At the r2SCAN+rVV10 with HSE06 band edges level, Ge on S's site in galena (PbS) in Fm-3m (remark: a lower state may be missing; a further charge may be stable; this method missed its lab check) shows a lowest stable charge of -2 e.
At the r2SCAN+rVV10//rev-vdW-DF2 level, CH2OH adsorbed on Al-terminated NiAl(100) (remark: the same calculation in rev-vdW-DF2 missed its lab check) shows a formation energy (against CH4(g), H2O(g) and H2(g)) of -0.02 eV.
At the ωB97X-D3(BJ) level, CuCl + CH3CH2OH → Cu(CH3CH2O) + HCl (gas-phase protonolysis) shows a Cu-Cl distance (reacting bond in the first reactant) of 2.08 Å, a Cu-Cl Mayer bond order (reacting bond in the first reactant) of 0.94, a Hirshfeld charge on the Cu in the first reactant of 0.42 e, a H-O distance (reacting bond in the second reactant) of 0.96 Å and a H-O Mayer bond order (reacting bond in the second reactant) of 0.98.
According to optB88-vdW//rev-vdW-DF2, the splitting of adsorbed cod into adsorbed cyclo[CH2CH2CHCHCH2CHCHCH] and adsorbed H on Ir(100) (cod: 1,5-cyclooctadiene) (remark: the same calculation in rev-vdW-DF2 missed its lab check) has an activation barrier from the adsorbed reactant of 0.40 eV and an energy of the transition state relative to the gas-phase reactant of -2.32 eV.
At the DFT (r2SCAN) level, O diffusion along the bcc W Σ5[001](310) STGB (remark: this method missed its lab check) shows an energy of the substitutional O above the most stable state of O there of 1.56 eV and an energy of the interstitial O above the most stable state of O there of 0.00 eV.
At the PBEsol on rescaled r2SCAN geometries level, a freestanding 2.87-nm-thick (100)-oriented thin film of AlSc in Pm-3m, #221 (17 atomic layers, both faces Al-terminated, 300 K, current along [010]) (remark: not checked against measurements) shows a ballistic conductance per width of 13.3 G₀/nm, a ballistic conductance per cross-sectional area of 0.363 ×10¹⁵ S/m², a ratio to the bulk's ballistic conductance per area of 0.975 and a ratio to the bulk's conductivity (at the same constant relaxation time) of 0.930.
According to DFT-PBEsol, the band of the scissor of NH2 bonded to Hf and Si (mixed with the scissor of NH2 bonded to Hf; 4 modes per cell) at the reacting site before the step N-HfCl2(NH2)* + NH3 → N-HfCl(NH2)2* + HCl (earlier: HfCl4 binds at N-H and loses Cl as HCl, then NH3 replaces the grafted group's Cl with NH2, releasing HCl) on β-Si3N4(0001) with 6.0 NH2 and 6.0 NH per nm² (1.5 nm² cell) (remark: such values missed their lab check in r2SCAN+rVV10) has a harmonic wavenumber (intensity-weighted mean) of 1482 cm-1.
At the RPBE on r2SCAN geometries level, Ni substituting for W (Ni_{W}) in ditungsten nitride (W2N) in I41/amd, #141 (remark: not checked against measurements; the host's order may not be its lowest) shows a solution energy (against bulk Ni and bulk W) of -0.06 eV.
According to harmonic transition-state theory on rev-vdW-DF2, decomposition of adsorbed CH3C to adsorbed CH3 and adsorbed atomic carbon on Co/Si-terminated CoSi2(110) (remark: this method missed its lab check on barriers) has a log10 of the forward rate constant in s⁻¹ (200 °C) of -7.9, a log10 of the forward rate constant in s⁻¹ (300 °C) of -4.2, a log10 of the forward rate constant in s⁻¹ (400 °C) of -1.7 and a log10 of the backward rate constant in s⁻¹ (300 °C, per site at unit coverages) of 2.5.
At the harmonic transition-state theory on r2SCAN+rVV10//rev-vdW-DF2 level, Al–N(CH3)2 bond scission in adsorbed Al(N(CH3)2)2(EtCp) giving Al(N(CH3)2)(EtCp)* + N(CH3)2* on Ni2Al3(10-11) with Al termination (remark: the same calculation in rev-vdW-DF2 missed its lab check on barriers; the barrier may be far too high, as the path may not begin at the reactant's lowest pose) shows a log10 of the backward rate constant in s⁻¹ (300 °C, per site at unit coverages) of 3.0 and a log10 of the reaction probability per collision from the gas (300 °C) of 0.0.
According to r2SCAN + spin-orbit coupling + Boltzmann transport with a constant relaxation time, PtMg3 in P63cm, #185 (r2SCAN structure) (remark: the same calculation in r2SCAN missed its lab check on Hall coefficients for a constant mean free path; may not be converged) has an ordinary weak-field Hall coefficient at 295 K (negative if electron-like) (field along a) of 4.48 ×10⁻¹⁰ m³/C, an ordinary weak-field Hall coefficient at 295 K (negative if electron-like) (field along c) of 1.68 ×10⁻¹⁰ m³/C and an ordinary weak-field Hall coefficient at 295 K (negative if electron-like) (averaged over directions) of 3.54 ×10⁻¹⁰ m³/C.
At the DFT (r2SCAN) level, an interstitial Ag atom in phosphosilicate glass with P/Si ratio 1/8 (charge 0, mean over cells' lowest sites) (remark: this method missed its lab check; the glass is a bond-switching model) shows a distance from Ag to its nearest atom of 2.89 Å.
According to optB88-vdW//rev-vdW-DF2, the reaction CHCHC* → CHC* + CH* on Si/Ti-terminated Ti5Si3(0001) (remark: the same calculation in rev-vdW-DF2 missed its lab check; the program warned about an electronic state) has an activation barrier from the adsorbed reactant of 1.25 eV.
According to HSE06 ΔSCF on r2SCAN+rVV10 geometries, a surface F atom (bonded to Hf; 0.5 Å below the adsorbate-free surface's top heavy atom) beside intact adsorbed EtCOOH on surface-fluorinated (-111)-oriented monoclinic HfO2 (fluorine areal density 18.3 nm⁻²) (coverage 0.76 per nm²) (remark: its lab check passed, but had no case like this; the surface is metastable, as it has a lower form; a bond of the surface opens) has a core-level F 1s binding energy (from the vacuum level of the adsorbate-free surface, calibrated to one measured line) of 691.17 eV.
According to r2SCAN on HSE06 geometries, Li on Al's site next to Zn on Al's site in wurtzite AlN in P63mc (charge -1, spin 1, about Cs symmetry, nucleus: N with 3 Al at 1.90 to 1.91 Å and 1 Li at 2.23 Å, with the most spin) has a quadrupole coupling eQVzz/h of ¹⁴N of 5.21 MHz and a net spin on the atom (in its Voronoi cell) of 0.709 electrons.
According to RPBE at r2SCAN's lattice, C on O's site next to N on O's site in monoclinic ZrO2 in P21/c (charge +2, at a 3-fold site of O, C1 symmetry) has a bond length C-N (at the defect) of 1.240 Å.
According to DFT-PBEsol, diffusion of the Ir self-interstitial along the coincidence interface of IrAl(110) with Ta-terminated WC-type TaN(0001) (matched at 9:16 surface cells, rotated by 5.9°, TaN strained by -0.4% and -4.2%) (remark: the same calculation in r2SCAN missed its lab check; an idealized interface; a path might leave an antisite behind; may depend on the cell's width) has a migration barrier in the easiest direction minus the bulk's, plus the segregation energy of -2.33 eV.
According to r2SCAN+rVV10, the etch step (*O)Si(OH)3 + H2O(g) → *OH + Si(OH)4(g) (H2O breaking the last Si-O back bond; once the site has reacted with 2 H2O) on SiO2 (amorphous, free surface OH: 1.4 nm⁻²) (at the Si that starts bonded to O at 1.62, O at 1.63, O at 1.63 and O at 1.64 Å, whose 1.64 Å bond breaks, 1.45 nm² cell) (remark: one patch of a glass that a learned potential made; one site of one small amorphous model; the surface is metastable, as it has a lower form) has a highest occupied level of the slab (after the step, with any gaseous product gone, relative to vacuum) of -7.73 eV, a lowest unoccupied level of the slab (after the step, with any gaseous product gone, relative to vacuum) of -1.81 eV and a change in the cell's outward dipole (after the step, with any gaseous product gone, from the surface before the step) of 0.35 e Å.
At the PBEsol ΔSCF on r2SCAN geometries level, the S–vacancy pair (S_{C}–V_{C}) in diamond (carbon) (charge -2, atom: S with 6 C at 2.00 Å, part of the defect) (remark: such values missed their lab check, which had only other elements; one k-point can split like atoms by about 0.3 eV) shows a core-level S 2p binding-energy shift (relative to S on C's site at charge +2) of -7.75 eV.
According to binary-encounter-Bethe (BEB) theory on Hartree-Fock orbitals with an ωB97M-V threshold, gaseous As(SMe)3 (name: tris(methanethiolato)arsine) (remark: not checked against measurements) has an electron-impact ionization rate coefficient (Maxwellian electrons, kT = 2 eV) of 1e-15 m³/s, an electron-impact ionization rate coefficient (Maxwellian electrons, kT = 3 eV) of 7.1e-15 m³/s, an electron-impact ionization rate coefficient (Maxwellian electrons, kT = 5 eV) of 4e-14 m³/s and an electron-impact ionization rate coefficient (Maxwellian electrons, kT = 10 eV) of 1.8e-13 m³/s.
At the PBEsol on HSE06 geometries level, Tc on Sn's site in rutile SnO2 in P42/mnm (charge +1, spin 1, about C2h symmetry, nucleus: O with 3 Sn at 2.05 to 2.08 Å, 3.79 Å from the atom with the most spin, mean of 4 alike) shows an isotropic ¹⁷O hyperfine coupling a of -6.40 MHz, an axial ¹⁷O hyperfine coupling b (A∥ = a + 2b) of -0.81 MHz, a quadrupole coupling eQVzz/h of ¹⁷O of 6.57 MHz and a net spin on the atom (in its Voronoi cell) of 0.014 electrons.
According to PBEsol on HSE06 geometries, Ca substituting for Ga complexed with Mn substituting for Ga (Ca_{Ga}–Mn_{Ga}) in gallium nitride (GaN) (charge +1, spin 1, about Cs symmetry, nucleus: Ga with 4 N at 1.93 to 2.07 Å, 3.17 Å from the atom with the most spin) (remark: the isotropic part lacks core polarization) has an isotropic ⁶⁹Ga hyperfine coupling a of 26.6 MHz and an axial ⁶⁹Ga hyperfine coupling b (A∥ = a + 2b) of 1.94 MHz.
According to TASK, an N vacancy near the SiO2/Si3N4 interface (1.8 Å into the amorphous Si3N4 from interface 1) (remark: one site in one model; a metastable level in HSE06; the defect moves or rebonds away from this site; the same calculation in HSE06 missed its lab check) has a transition level above valence band of amorphous Si3N4 (+1/0) of 2.10 eV and a transition level above valence band of amorphous Si3N4 (0/-1) of 1.68 eV.
According to DFT (LDA), layered hexagonal (held flat) Al0.75Sc0.25N with Be on 2.08% of the cation sites and O on 2.08% of the anion sites (stress-free, one quasi-random Al35Sc12BeN47O cell) (remark: not checked against measurements) has a lattice constant a of 3.368 Å and a lattice constant c of 4.203 Å.
At the level of a mean-field microkinetic model on rev-vdW-DF2 (worse than guessing on published processes), thermal Ni ALD on Ni(111) (Ni(acac)2 + O2) (doses: 10 Pa for 2 s then 100 Pa for 10 s, with 5 s purges, acac: acetylacetonate) (remark: this model missed its lab check; the growth of metal is probably false, as such processes give oxides; may miss an oxide, with no Hubbard U; the model has no sink for the precursor's carbon, so any that stays limits growth; saturation is unsure, as dense layers rebuild the surface; no growth of Ni, with solid C favoured; that may be false, as this functional puts deposition too far uphill) shows a net Ni growth per cycle (100 °C) of 0.00 atoms/nm².
According to RPBE//rev-vdW-DF2, the surface reaction N2O_ads → N2_ads + O_ads on Ru(0001) with 9.8 × 10¹⁴ cm⁻² of preadsorbed O (1.02 nm² cell) (remark: the barrier may be too high, as the path starts above the reactants' lowest state) has an activation barrier from the adsorbed reactant of 0.72 eV, a reverse activation barrier from the separately adsorbed products of 2.69 eV, an energy of the transition state relative to the gas-phase reactant of 0.65 eV and an energy of the transition state less that on the clean surface, both relative to the gas of 0.78 eV.
According to HSE06 ΔSCF on r2SCAN+rVV10 geometries, a surface Zn atom (bonded to 4 O; 1.3 Å below the adsorbate-free surface's top heavy atom) beside the adsorbed product of the step OH* + N2H4 → NHNH2* + H2O on hydroxylated wurtzite ZnO(0001) surface with 5.6 OH per nm² in bridge sites (coverage 0.92 per nm²) (remark: the slab has an unscreened polarization field; the slab's own field lowers the top's lines by roughly 0.2 eV against the substrate's; its calibration, in a metal, may not carry over; the product may have lower forms) has a core-level Zn 2p3/2 binding energy (from the vacuum level of the adsorbate-free surface, calibrated to one measured line) of 1024.86 eV.
According to RPBE//rev-vdW-DF2, the reaction SiH3CH3* → CH3* + SiH3* on Si-terminated IrSi(011) (axes b < a < c) precovered with 8.9 CH3 per nm² (1.57 nm² cell) (remark: the layer has a lower arrangement that the search missed; the barrier may be too high, as the path starts above the reactants' lowest state; counts from the reactant's rearranged layer; the top may be too high, as its layer is in a higher form than the reactant's; the barrier may be too low, as DFT didn't follow the whole path) has a reverse activation barrier from the separately adsorbed products of 1.92 eV and an energy of the transition state relative to the gas-phase reactant of 3.71 eV.
According to r2SCAN+rVV10, the band of the symmetric Si-H stretch of SiH2 bonded to Cl and Ge (one mode per cell) at the reacting site after the step SiH3Cl(g) → SiH2Cl* + H* (at neighbouring atoms of two dimers in one row (bare Si and bare Ge)) on clean Si(001)-(2×1) surface (2.4 nm² cell) (remark: the product may have lower forms) has a harmonic wavenumber of 2212 cm-1, an anharmonic wavenumber (Morse estimate) of 2132 cm-1 and a harmonic wavenumber with D in place of H of 1582 cm-1.
At the harmonic transition-state theory on rev-vdW-DF2 level, the reaction Rh(CH2CHCH2)(CO)2* → Rh(CH2CHCH2)(CO)* + CO* on Rh(211) precovered with 7.5 NH per nm² (1.07 nm² cell) (remark: this method missed its lab check on clean surfaces' barriers; the layer rearranges into a higher form than its reference, and a lower one may exist; an earlier saddle may be higher; may be too fast, as any rise to the separated fragments isn't counted) shows a log10 of the forward rate constant in s⁻¹ (200 °C) of 11.6, a log10 of the forward rate constant in s⁻¹ (300 °C) of 11.8, a log10 of the forward rate constant in s⁻¹ (400 °C) of 11.9 and a log10 of the reaction probability per collision from the gas (300 °C, if the layer doesn't block it) of 0.0.
According to r2SCAN with HSE06 band edges, Au substituting for Ga (Au_{Ga}) in ordered Ga0.125Al0.875N in Cm, #8 (an ordered alloy) (remark: a charge may not be stable) has a highest stable charge of 2 e.
According to r2SCAN molecular dynamics, the recoil ejection of AlH from the surface of clean Al(111) + 7.3 H/nm² (kick along the outward normal to the group AlH as a whole, which has 2 Al-Al and 3 Al-H bonds to the surface and whose Al lies 1.58 Å below the highest atom, 0.83 nm² cell at 0 K) (remark: not checked against measurements) has an outward kinetic energy left to the AlH4 once it has escaped (estimated after a recoil of 4.185 eV) of 0.24 eV and an outward kinetic energy left to the AlH4 once it has escaped (estimated after a recoil of 6.975 eV) of 3.23 eV.